DFT results

We ran DFT-r2SCAN on Ca3Mg4Pd4 [Immm] and found that its ⟨V_Bader⟩(Ca) is 14.8 Å³, its ⟨V_Bader⟩(Mg) is 8.3 Å³ and its ⟨V_Bader⟩(Pd) is 40.3 Å³.
We ran DFT-r2SCAN on Tm2YbS4 [Pnma] (remark: 4f levels left out) and found that its calculated Eg (with SOC) is 0.00 eV.
We ran DFT-r2SCAN on CsLaP4O12 [P2_1] and found that its absolute value of the nuclear quadrupole coupling constant of lanthanum is 45.5 MHz and its frequency of the uppermost La NQR line is 9.01 MHz.
When Mg6Pd10Cu [P-31m] is calculated with DFT-r2SCAN, the ΔEf is -0.49 eV atom⁻¹.
When MnCoNiGa [F-43m] is calculated with DFT-r2SCAN, the unscreened free-electron (Drude) plasma energy is 5.67 eV, the lowest plasmon excitation energy is 15.69 eV, the solar absorptance of an opaque sample is 47 %, the visible light transmittance of a 10 nm film is 21 % and the mean ε2 over 800–2500 nm (interband only, no Drude term) is 7.1.
We ran DFT-r2SCAN on LaIrPF [P4/nmm] and found that its P 3p orbital occupancy per atom is 3.4, its normalized first moment of the occupied P 3p projected density of states about EF is -5.13 eV, its F 2p orbital occupancy per atom is 5.5 and its normalized first moment of the occupied F 2p projected density of states about EF is -7.42 eV.
We ran r²SCAN+rVV10 on KLaPo2 [R-3m] and found that its ⟨V_Bader⟩(K) is 23.0 Å³, its ⟨V_Bader⟩(La) is 24.8 Å³ and its ⟨V_Bader⟩(Po) is 57.5 Å³.
When C6H14ClGdN10O7 [P-1] is calculated with r²SCAN+rVV10 shifted to the HSE06 gap, the energy at which direct absorption first reaches 1 per micrometre is 5.55 eV, the calculated optical absorption onset relative to Eg is 0.12 eV, the energy at which direct absorption first reaches 10 per micrometre is 5.73 eV, the optical absorption coefficient for vertical transitions at a wavelength of 589 nm is 0.00 per μm and the ideal solar cell efficiency for a 0.5 μm thick absorber with direct absorption only is 0.0 %.